DFT results

1. a free-standing (001) film of 6 cation layers cut from polar orthorhombic (Pca21) HfO2, polar axis c, at -1.5% biaxial strain, bare, faces named by its polarization as cut: r²SCAN+rVV10 (remark: not checked against measurements; the film left that phase as it relaxed, and what it became depends on the search) interlayer spacing between cation layers 1 and 2 (numbered from the positively polarized surface) 2.676 Å, interlayer spacing between cation layers 2 and 3 (numbered from the positively polarized surface) 2.669 Å, interlayer spacing between cation layers 3 and 4 (numbered from the positively polarized surface) 2.663 Å, interlayer spacing between cation layers 4 and 5 (numbered from the positively polarized surface) 2.669 Å, interlayer spacing between cation layers 5 and 6 (numbered from the positively polarized surface) 2.676 Å
2. unsupported (110) nanosheet comprising 8 cationic layers of orthorhombic Pca21-ZrO2, polar axis c, with 2 H2O taken up on each face per 37 Å² cell: r²SCAN+rVV10 (remark: not checked against measurements) vertical distance from cation layer 1 to cation layer 2, counted from the surface and averaged over the upper and lower faces 1.603 Å, vertical distance from cation layer 2 to cation layer 3, counted from the surface and averaged over the upper and lower faces 2.038 Å, vertical distance from cation layer 3 to cation layer 4, counted from the surface and averaged over the upper and lower faces 1.617 Å, vertical distance from cation layer 4 to cation layer 5, counted from the surface and averaged over the upper and lower faces 2.042 Å
3. a free-standing (100) film of 6 cation layers cut from monoclinic (P21/c) Hf0.5Zr0.5O2, Hf and Zr in alternate planes, at +1.5% biaxial strain, bare: r²SCAN+rVV10 (remark: not checked against measurements) vertical distance from cation layer 1 to cation layer 2, counted from the surface and averaged over the upper and lower faces 2.165 Å, vertical distance from cation layer 2 to cation layer 3, counted from the surface and averaged over the upper and lower faces 2.772 Å, vertical distance from cation layer 3 to cation layer 4, counted from the surface and averaged over the upper and lower faces 2.208 Å